{"formula": "ZnInGaO4", "sg": "R3m", "case": "La on Zn's site, ordered model, charge +1, no free-carrier scattering, 1e20 defects/cm³", "xc": "r2SCAN + T-matrix and Boltzmann transport", "remark": "this method missed its lab check on dopants that give free carriers; the defect's scattering is probably a little low; the real, disordered material conducts heat much less well", "average phonon-defect scattering rate at 0.5 THz [ns⁻¹]": 0.47, "average phonon-defect scattering rate at 1 THz [ns⁻¹]": 16, "average phonon-defect scattering rate at 2 THz [ns⁻¹]": 150}
{"formula": "wurtzite ZnO", "case": "manganese incorporated on the zinc sublattice (Mn_Zn), charge state 0, 5 unpaired spins, defect concentration 1e20 cm⁻³", "xc": "HSE06 (partly with r2SCAN force constants) + T-matrix and Boltzmann transport", "remark": "the same calculation in r2SCAN missed its lab check; leaves out scattering by the defect's spin or reorientation; the longest shear waves are probably too slow", "average phonon-defect scattering rate at 0.5 THz [ns⁻¹]": 0.0048, "average phonon-defect scattering rate at 1 THz [ns⁻¹]": 0.055}
{"formula": "bixbyite In2O3", "sg": "Ia-3", "case": "B on In's site, C2-symmetric In site, charge +2, B relaxed off the site, no free-carrier scattering, 1e20 defects/cm³", "xc": "r2SCAN + T-matrix and Boltzmann transport", "remark": "this method missed its lab check on dopants that give free carriers; the defect's scattering is probably a little low", "average phonon-defect scattering rate at 0.5 THz [ns⁻¹]": 0.14, "average phonon-defect scattering rate at 1 THz [ns⁻¹]": 2.5, "average phonon-defect scattering rate at 1.5 THz [ns⁻¹]": 16, "average phonon-defect scattering rate at 2 THz [ns⁻¹]": 59, "average phonon-defect scattering rate at 3 THz [ns⁻¹]": 130, "average phonon-defect scattering rate at 4 THz [ns⁻¹]": 120}